DFT results

r2SCAN on r2SCAN+rVV10 geometries gives intact adsorbed HBr on Ru(0001)-(2×2) with 0.25 ML of O in hcp sites (at a coverage of 0.99/nm²) (remark: at best metastable, as a reacted form is lower) a work function with the adsorbate of 4.79 eV.